DFT results

Compound, Space group, Theory, Result
Ga4CuIr3Y2, P-4m2, r2SCAN, V_zz at the Y nucleus 5.87 ×10²¹ V/m²; quadrupole asymmetry parameter for yttrium 0.10; V_zz at the Cu nucleus 3.00 ×10²¹ V/m²; quadrupole asymmetry parameter for copper 0.00; Cu quadrupolar coupling magnitude 16.0 MHz; maximum copper nuclear quadrupole resonance (NQR) frequency 7.99 MHz
Ni5LaP3, Cmcm, r2SCAN, V_zz at the La nucleus 4.32 ×10²¹ V/m²; quadrupole asymmetry parameter for lanthanum 0.11; La quadrupolar coupling magnitude 21.5 MHz; maximum lanthanum nuclear quadrupole resonance (NQR) frequency 4.61 MHz
ScAlO3 (scandium aluminate), R-3, r2SCAN, V_zz at the Sc nucleus 1.93 ×10²¹ V/m²; quadrupole asymmetry parameter for scandium 0.00; Sc quadrupolar coupling magnitude 10.3 MHz; maximum scandium nuclear quadrupole resonance (NQR) frequency 2.20 MHz; V_zz at the Al nucleus 0.50 ×10²¹ V/m²; quadrupole asymmetry parameter for aluminum 0.00
C7H7CoNO6, C2/c, r2SCAN+rVV10, V_zz at the N nucleus -7.36 ×10²¹ V/m²; quadrupole asymmetry parameter for nitrogen 0.22; N quadrupolar coupling magnitude 3.64 MHz; maximum nitrogen nuclear quadrupole resonance (NQR) frequency 2.93 MHz; V_zz at the Co nucleus -11.9 ×10²¹ V/m²; quadrupole asymmetry parameter for cobalt 0.33